DFT results

Task: estimate the r2SCAN result for a Ga atom (bonded to 4 O; 3.84 Å from the defect) at interstitial H (charge -1; as H on metal; nearest metals In at 1.8 Å, In at 2.0 Å, Ga at 3.0 Å, Ga at 3.0 Å and In at 3.1 Å) in amorphous-phase InGaZnO₄ (remark: not checked against measurements; a learned potential made the glass; usually not the lowest form at this charge; includes a lasting rearrangement of the glass; without the cell's charged background, about 0.2 eV higher per unit of positive charge; with the core hole its sign may differ).
Answer: initial-state Ga 1s core-level shift (CLS) from the mean Ga binding energy in the defect-free film -0.18 eV and initial-state Ga 1s core-level shift (CLS) from the same atom's binding energy in the pristine structure -0.20 eV